Simulation summary

When the (111) surface of L12 Co3Pd (8.3 Å thick film) is calculated with v2-sregTM, the calculated energy band gap is 0.0 eV.
When Ti substituting for Y in Y2Pt9Sb (P4/mmm) (1 in 4) is calculated with r2SCAN+SOC, the energy of substitution is 0.6 eV.
We ran r2SCAN on a neutral Ti vacancy (site 3 of 3) in Ti4VO8 (C2/m) (26-atom cell) and found that its DOS within ~0.4 eV of EF is 0.243 states/eV per atom and its maximum local spin moment is 1.300 Bohr magnetons.
We ran rev-vdW-DF2 on TiPdAu2 (Pmmn) and found that its DOS within ~0.2 eV of EF is 0.647 states/eV per atom.
When Ge substituting for V in B2 VRu (Pm-3m) (25% Ge) is calculated with optB88-vdW (remark: doubtful: the cells may be in different spin or electronic states, so their differences needn't come from the stated change), the DOS within ~0.4 eV of EF is 1.201 states/eV per atom.
When the (11-20) surface of Ti3VCN3 (R3m) (4.4 Å thick film) is calculated with r2SCAN+D3(BJ) (remark: doubtful: it includes the strain energy of another functional's geometry), the specific surface energy is 3.6 J/m2.
We ran r2SCAN+rVV10 on CoCrP2 (Pmc21) and found that its cell volume per atom is 12 Å^3/atom.
We ran LAK on Ga on the Ge site (GaGe) (6-fold site) in Sn2Ge3STe4 (Cm) (1/9 substitution) (remark: doubtful: it includes the strain energy of another functional's geometry) and found that its energy of substitution is 0.0 eV.
We ran r2SCAN on the (010) surface of Rb2ZnAsH (P21/m) (8.4 Å thick film) and found that its E_vac − E_CBM is 1.1 eV.
When BaSrCa4P4 (C2/m) is calculated with r2SCAN, the modulus of rigidity (Hill average) is 24.60 GPa, the VRH-averaged elastic modulus E is 61.96 GPa, the ΔE_mix vs. P-3m1 BaCa2P2 and P-3m1 SrCa2P2 is 5.835 meV/atom, the polycrystalline Poisson's ratio ν (Hill average) is 0.260, the isotropic aggregate VP is 5.175 km s⁻¹ and the transverse acoustic velocity vT in polycrystalline form is 2.949 km s⁻¹.
When V2SnPt2Se10 (Cm) is calculated with r2SCAN+D3(BJ), the E_f is -0.6 eV/atom.
When the (010) surface of BaVSn2F8 (P-1) (16.5 Å thick film) is calculated with HSE06, the maximum local spin moment is 2.435 Bohr magnetons.
We ran vdW-DF-cx on TiSb4 (Cmmm) and found that its DOS within ~0.4 eV of EF is 0.740 states/eV per atom.
When a neutral Au-on-Ti antisite defect (AuTi) in Ti2MoAu (Fm-3m) (supercell of 32 atoms) is calculated with r2SCAN, the DOS within ~0.4 eV of EF is 0.752 states/eV per atom.
When GaAl3B2P6 (C2) is calculated with TPSSh, the calculated maximum bandgap in the neighbourhood of the Fermi energy is 1.519 eV and the calculated HOMO-LUMO gap is 1.519 eV.
When Ni on the Pt site (NiPt) in pyrite-type PtP2 (1/8 substitution) is calculated with MACE-MPA-0 (machine-learned potential), the energy of substitution is 1.4 eV.